DFT results

dissociation of adsorbed RuCl2 into RuCl* and Cl* on the Ru/Si-terminated (110) surface of CsCl-type RuSi at an extra Si precoverage of 14.4 nm⁻², simulation cell of 0.97 nm² in the surface plane / optB88-vdW//rev-vdW-DF2 (remark: the same calculation in rev-vdW-DF2 missed its lab check on clean surfaces' barriers; the saddle has no imaginary mode on a rigid slab; a lower path, on which other bonds change too, may exist) / ΔΔE_TS (covered − clean, each vs. gas phase) -1.41 eV
bond cleavage in HCOOH* yielding HCOO* and H* on the (111) facet of Ir after preadsorption of 1.9 C5H4Et per nm², simulation cell of 1.61 nm² in the surface plane / rev-vdW-DF2 (remark: this method missed its lab check on clean surfaces' barriers; it binds differently on the clean surface; the clean surface's cell may differ in width) / ΔΔE_TS (covered − clean, each vs. gas phase) -0.09 eV
the reaction NiCp2* → Ni(Cp)* + (Cp)* on Ni/Si-terminated NiSi(111) precovered with 2.6 H per nm², 1.54 nm² cell / RPBE//rev-vdW-DF2 (remark: DFT didn't follow the whole path; the clean surface's value is doubtful) / ΔΔE_TS (covered − clean, each vs. gas phase) 0.40 eV
elementary step Mo(CO)6* → Mo(CO)5* + CO* on Mo(321) at an H precoverage of 10.8 nm⁻², simulation cell of 1.67 nm² in the surface plane / rev-vdW-DF2 (remark: this method missed its lab check on clean surfaces' barriers; the saddle has no imaginary mode on a rigid slab; the clean surface was searched harder than the layer) / ΔΔE_TS (covered − clean, each vs. gas phase) 1.72 eV
the reaction Al(N(CH3)2)2(CH3)* → Al(N(CH3)2)(CH3)* + N(CH3)2* on Al-terminated Al3Ti(110) precovered with 8.6 C per nm², 1.4 nm² cell / r²SCAN+rVV10//rev-vdW-DF2 (remark: the same calculation in rev-vdW-DF2 missed its lab check on clean surfaces' barriers; the layer has a lower arrangement that the search missed; the surface itself rearranges; counts from the reactant's rearranged layer; may include a further rebuilding of the surface; it binds differently on the clean surface) / ΔΔE_TS (covered − clean, each vs. gas phase) -1.99 eV
the reaction Ru(EtCp)(dmpd)* → Ru(dmpd)* + (EtCp)* on Ru(10-15) precovered with 1.2 dmpd per nm², 1.69 nm² cell, dmpd: 2,4-dimethylpentadienyl / r²SCAN+rVV10//rev-vdW-DF2 (remark: the same calculation in rev-vdW-DF2 missed its lab check on clean surfaces' barriers; the barrier may be far too high, as the path may not begin at the reactant's lowest pose; the clean surface's value is doubtful; it binds differently on the clean surface) / ΔΔE_TS (covered − clean, each vs. gas phase) 2.69 eV
reaction Si3H8* → SiH3SiH2SiH2* + H* on Si-terminated IrSi(011) (axes b < a < c) precovered with 2.5 CH2CHCH2 per nm², simulation cell of 1.57 nm² in the surface plane / optB88-vdW//rev-vdW-DF2 (remark: the same calculation in rev-vdW-DF2 missed its lab check on clean surfaces' barriers; the saddle has no imaginary mode on a rigid slab; the layer rearranges into a higher form than its reference, and a lower one may exist; the saddle is mainly another motion than the bond's breaking; it binds differently on the clean surface; the clean surface's value is doubtful) / ΔΔE_TS (covered − clean, each vs. gas phase) 0.48 eV
elementary step Rh(CH2CHCH2)(CO)2* → Rh(CO)2* + CH2CHCH2* on Rh(211) at an H precoverage of 11.2 nm⁻², simulation cell of 1.07 nm² in the surface plane / RPBE//rev-vdW-DF2 (remark: it binds differently on the clean surface; the clean surface's value is doubtful) / ΔΔE_TS (covered − clean, each vs. gas phase) 1.57 eV
SiH3CH3(ads) → CH3(ads) + SiH3(ads) on NbSi2(10-12) (Si termination, Cl precoverage 9.1 nm⁻²), simulation cell of 1.53 nm² in the surface plane / rev-vdW-DF2 (remark: this method missed its lab check on clean surfaces' barriers; the layer has a lower arrangement that the search missed; the surface itself rearranges; the layer rearranges into a lower form than its reference; the search may have missed a lower arrangement of the layer; may include a further rebuilding of the surface; the clean surface was searched harder than the layer; only an estimate, as no saddle converged; it binds differently on the clean surface) / ΔΔE_TS (covered − clean, each vs. gas phase) 0.69 eV
the reaction Cu(P(CH3)3)(Cp)* → Cu(cyclo[CCHCHCHCH])(P(CH3)3)* + H* on Al-terminated θ-CuAl2(001) precovered with 6.0 C2H5 per nm², 1.83 nm² cell / rev-vdW-DF2 (remark: this method missed its lab check on clean surfaces' barriers; the barrier may be too high, as the path starts above the reactants' lowest state; the surface itself rearranges; the layer rearranges into a higher form than its reference, and a lower one may exist; the search may have missed a lower arrangement of the layer; it binds differently on the clean surface) / ΔΔE_TS (covered − clean, each vs. gas phase) 3.13 eV
Ti(CH3)Cl3* → Ti(CH3)Cl2* + Cl* on Si-terminated C54-TiSi2(111) with 17.6 Ti/nm² preadsorbed, simulation cell of 1.36 nm² in the surface plane / r²SCAN+rVV10//rev-vdW-DF2 (remark: the same calculation in rev-vdW-DF2 missed its lab check on clean surfaces' barriers; the program warned about an electronic state; the clean surface's value is doubtful) / ΔΔE_TS (covered − clean, each vs. gas phase) -5.15 eV
reaction AlH(CH3)2* → Al(CH3)2* + H* on Al-terminated γ-TiAl(110) precovered with 7.3 Br per nm², simulation cell of 1.37 nm² in the surface plane / rev-vdW-DF2 (remark: this method missed its lab check on clean surfaces' barriers; the layer has a lower arrangement that the search missed; the barrier may be too high, as the path starts above the reactants' lowest state; the saddle has no imaginary mode on a rigid slab; the surface itself rearranges; may include a further rebuilding of the surface; it binds differently on the clean surface) / ΔΔE_TS (covered − clean, each vs. gas phase) 0.93 eV
the reaction Ru(C6H6)(chd)* → Ru(cyclo[CCHCHCHCHCH])(chd)* + H* on Al-terminated RuAl(100) precovered with 1.9 CH3CH(CH2)CH3 per nm², 1.61 nm² cell, chd: 1,3-cyclohexadiene / rev-vdW-DF2 (remark: this method missed its lab check on clean surfaces' barriers; the barrier may be too low, as DFT didn't follow the whole path; it binds differently on the clean surface) / ΔΔE_TS (covered − clean, each vs. gas phase) -0.31 eV
MoOCl4* dissociation into MoOCl3* and Cl* on Si-terminated Mo3Si(110) with 5.2 preadsorbed I atoms per nm², simulation cell of 1.35 nm² in the surface plane / RPBE//rev-vdW-DF2 (remark: only an estimate, as no saddle converged; it binds differently on the clean surface) / ΔΔE_TS (covered − clean, each vs. gas phase) 1.50 eV
the reaction SiH2Cl2* → SiH2Cl* + Cl* on Si-terminated TaSi2(10-12) precovered with 17.7 Ta per nm², 1.53 nm² cell / RPBE//rev-vdW-DF2 (remark: the layer has a lower arrangement that the search missed; the surface itself rearranges; the clean surface's value is doubtful; further bonds break past the saddle) / ΔΔE_TS (covered − clean, each vs. gas phase) -3.04 eV
reaction SiH3N(CH3)2* → N(CH3)2* + SiH3* on Si-terminated MnP-type RhSi(011) (axes b < a < c) precovered with 10.1 F per nm², simulation cell of 1.58 nm² in the surface plane / optB88-vdW//rev-vdW-DF2 (remark: the same calculation in rev-vdW-DF2 missed its lab check on clean surfaces' barriers; the layer has a lower arrangement that the search missed; the barrier may be far too high, as the path may not begin at the reactant's lowest pose; the surface itself rearranges; counts from the reactant's rearranged layer; the top may be too high, as its layer is in a higher form than the reactant's; may include a further rebuilding of the surface; only an estimate, as no saddle converged; it binds differently on the clean surface; further bonds break past the saddle) / ΔΔE_TS (covered − clean, each vs. gas phase) 0.32 eV